r2SCAN+U shifted to the HSE06 gap gives monoclinic Ca₂GeMnO₆ [P2₁/c, #14] a computed optical absorption onset relative to Eg of 0.44 eV, a photon energy at which the direct absorption coefficient reaches 10 μm⁻¹ of 3.35 eV, a direct contribution to the absorption coefficient at 589 nm of 0.00 per μm and a theoretical maximum power conversion efficiency of a 0.5 μm thick solar cell from direct absorption of 4.0 %.